Formula, Space group, Functional, Result
SrAu₃Be, "P4/nmm, #129", DFT (r2SCAN), ε_2^inter(0.5 eV) 21; ε_2^inter(0.75 eV) 19; ε_2^inter(1 eV) 20; ε_2^inter(1.25 eV) 20; ε_2^inter(1.5 eV) 26; ε_2^inter(2 eV) 18
NiCuZn₆, "I4/mmm, #139", DFT (r2SCAN), ε_2^inter(0.5 eV) 77; ε_2^inter(0.75 eV) 60; ε_2^inter(1 eV) 25; ε_2^inter(1.25 eV) 11; ε_2^inter(1.5 eV) 9.7; ε_2^inter(2 eV) 22
La₂Ni₃AuSb₄, "P-4m2, #115", DFT (r2SCAN), ε_2^inter(0.5 eV) 62; ε_2^inter(0.75 eV) 48; ε_2^inter(1 eV) 24; ε_2^inter(1.25 eV) 19; ε_2^inter(1.5 eV) 23; ε_2^inter(2 eV) 17
Hf₆AuAl₂, "P-62m, #189", DFT (r2SCAN), ε_2^inter(0.5 eV) 46; ε_2^inter(0.75 eV) 23; ε_2^inter(1 eV) 18; ε_2^inter(1.25 eV) 17; ε_2^inter(1.5 eV) 19; ε_2^inter(2 eV) 24
CaNiGeSi₂, "I4mm, #107", DFT (r2SCAN), ε_2^inter(0.5 eV) 77; ε_2^inter(0.75 eV) 46; ε_2^inter(1 eV) 37; ε_2^inter(1.25 eV) 25; ε_2^inter(1.5 eV) 17; ε_2^inter(2 eV) 19
NbIrB₃, "Cmcm, #63", DFT (r2SCAN), ε_2^inter(3 eV) 16; ε_2^inter(5 eV) 9.9
Sr3Au9Ga2, Immm, DFT (r2SCAN), ε_2^inter(0.5 eV) 74; ε_2^inter(0.75 eV) 56; ε_2^inter(1 eV) 45; ε_2^inter(1.25 eV) 31; ε_2^inter(1.5 eV) 22; ε_2^inter(2 eV) 14
LaPd₇As₂, "I4/mmm, #139", DFT (r2SCAN), ε_2^inter(0.5 eV) 36; ε_2^inter(0.75 eV) 30; ε_2^inter(1 eV) 23; ε_2^inter(1.25 eV) 16; ε_2^inter(1.5 eV) 15; ε_2^inter(2 eV) 17
TaNbMo2, Fm-3m, DFT (r2SCAN), ε_2^inter(3 eV) 22; ε_2^inter(5 eV) 18
PrAg₂Ge₂, "I4/mmm, #139", DFT (r2SCAN), ε_2^inter(3 eV) 13; ε_2^inter(5 eV) 9.6
PrPt₂B₂C, "I4/mmm, #139", DFT (r2SCAN), ε_2^inter(0.5 eV) 11; ε_2^inter(0.75 eV) 8.6; ε_2^inter(1 eV) 8.3; ε_2^inter(1.25 eV) 12; ε_2^inter(1.5 eV) 12; ε_2^inter(2 eV) 11
YbCu2Mo3O12, P21/m, r²SCAN+U, ε_2^inter(0.5 eV) 2.1; ε_2^inter(0.75 eV) 0.07; ε_2^inter(1 eV) 0.12; ε_2^inter(1.25 eV) 0.15; ε_2^inter(1.5 eV) 0.02; ε_2^inter(2 eV) 1.6
Lu₂FeB₆, "Pbam, #55", DFT (r2SCAN), ε_2^inter(3 eV) 15; ε_2^inter(5 eV) 8.1
Ta₄NbW₅, "P4/mmm, #123", DFT (r2SCAN), ε_2^inter(3 eV) 18; ε_2^inter(5 eV) 23
CuAuZn, "I4mm, #107", DFT (r2SCAN), ε_2^inter(3 eV) 6.2; ε_2^inter(5 eV) 5.0
Au₈Zn₃Al₂, "Cmmm, #65", DFT (r2SCAN), ε_2^inter(3 eV) 6.6; ε_2^inter(5 eV) 4.3